Compound & System & Method & Average clamped static dielectric constant & κ along the long axis a (static, fixed strain) & ε$_{22}$(0), electronic plus ionic, at fixed strain & Static relative permittivity ε$_{r}$ along the polar c-axis at constant strain \\
\hline
cation–anion codoped Pca2₁ ZrO$_{2}$ (Ga on 3.12% of cation sites, F on 1.56% of anion sites) & stress-free, one quasi-random Zr31GaO63F cell & r2SCAN meta-GGA & 25.8 & 21.7 & 27.7 & 28.1 \\